Computed values

At the r2SCAN on HSE06 geometries level, substitutional Mn in c-silicon (charge -2, spin 5/2, about Td symmetry, nucleus: Si with 3 Si at 2.33 Å and 1 Mn at 2.43 Å, 2.43 Å from the atom with the most spin, mean of 4 alike) (remark: the isotropic part lacks core polarization) shows a ²⁹Si isotropic hf coupling (A_xx + A_yy + A_zz)/3 of 17.9 MHz and a b(²⁹Si) (A∥ = a + 2b) of -0.63 MHz.